Simulation summary

| Compound | Symmetry | Functional | Result |
|---|---|---|---|
| V5W4Pd | No. 123 | r2SCAN | shear modulus 72.0 GPa; tensile modulus 196 GPa; Poisson's ratio (μ) 0.36; theoretical density 12.6 g/cm^3; bulk modulus −V(∂P/∂V) 236 GPa; universal anisotropy 0.30 |
| Ca2Os2Ge2C | No. 12 | r2SCAN | D(E_F) with spin-orbit interaction 0.34 per eV per atom |
| C10H20Cl2CuN4O10 | No. 2 | r2SCAN+rVV10 | nearest-neighbour bond length d(H–O) 0.97 Å; nearest-neighbour bond length d(H–C) 1.08 Å; nearest-neighbour bond length d(C–O) 1.25 Å; nearest-neighbour bond length d(N–C) 1.34 Å; nearest-neighbour bond length d(C–Cl) 1.72 Å; nearest-neighbour bond length d(Cu–O) 1.95 Å |
| Ba2PN3 | No. 2 | r2SCAN+SOC | spin-splitting energy ΔE (VB) 0.00 meV; spin-splitting coefficient α_VB 0.00 eV Å; magnitude of the conduction-band spin splitting 0.00 meV; CB spin-splitting coefficient α 0.00 eV Å |